First-principles data

formula	system	method	remark	initial mean ICOHP of intact Cu–Cu backbonds, surface Cu later bonded to 1 added O [eV]	mean ICOHP per intact Cu–Cu back bond in the modified surface, surface Cu carrying 1 added O [eV]
initially bare Cu(111), after adsorbing 18.2 O per nm²	0.66 nm² cell	r2SCAN+rVV10	a rebuilt layer, which a real surface needn't reach; from a provisional projection; r2SCAN+rVV10's magnetism here may be an artefact	-0.83	-0.78